First-principles data

Within HSE06 (partly with r2SCAN force constants) + T-matrix and Boltzmann transport, the point defect Ba_Si in zinc-blende silicon carbide (q = +2, S = 4/2, without phonon–carrier scattering, n_def = 1×10²⁰ cm⁻³) (remark: the same calculation in r2SCAN missed its lab check on dopants that give free carriers; the defect's scattering is probably a little low; leaves out scattering by the defect's spin or reorientation; may not be converged in the phonon mesh) is found to have a phonon thermal conductivity at 300 K with defect-induced force-constant changes but no mass difference of 222 W/m·K.

In adatom on a free-standing 1T-PtS2 monolayer containing a single top-layer S vacancy (adatom site after deposition from below) was studied in r2SCAN+rVV10, where its QTAIM charge of In equals 0.71 e, its site-projected moment of In (Hirshfeld scheme) equals 0.00 Bohr magnetons, its net magnetic moment (spin) equals 1 Bohr magnetons, its shortest In–S distance d_min equals 2.86 Å and its shortest In–Pt distance d_min equals 3.24 Å.

Within rev-vdW-DF2 with spin-orbit coupling, a 4-layer stack of BN in Ab Bc Ca Bc stacking (site letters run upward through the stack, cations lowercase and anions uppercase) (remark: not checked against measurements) is found to have a CBM weight on layer 1 from the bottom of 8 %, a CBM weight on layer 2 from the bottom of 27 %, a CBM weight on layer 3 from the bottom of 56 % and a CBM weight on layer 4 from the bottom of 9 %.

a free-standing ZrO2 slab (parent phase: polar orthorhombic Pca21, orientation: (001), cation layers: 2) (polar axis: c, adsorbates: none, face labels: as-cut polarization) was studied in PBEsol on r2SCAN+rVV10 geometries (remark: not checked against measurements), where its E(parent bulk) − E(monoclinic P21/c bulk) equals 52.3 meV per cation.